Calculated properties

DFT (r2SCAN) gives MgHf2WC4 (magnesium hafnium tungsten carbide) [R3m] a cell volume per atom of 12 Å3/atom.

DFT (r2SCAN) gives ScHf3C4 (scandium hafnium carbide) [Pm-3m] a cell volume per atom of 12 Å3/atom.

r2SCAN+U predicts that Co8UO4(SO4)7 [Cmm2] has a cell volume per atom of 11 Å3/atom.

DFT (r2SCAN) predicts that IrCu [P-3m1] (no spin) has a cell volume per atom of 13 Å3/atom.